First-principles data

Compound	Symmetry	Case	Method	Result
Co4MgO8	R3m	-	WC	net magnetization 0.46 μ_B/atom
HfWS2Te2	P-6m2	on the lattice of WReS2Te2	PBE+D3(BJ)	mean NN distance 2.657 angstrom; avg. NN distance at the Hf site (6 neighbors) 2.895 angstrom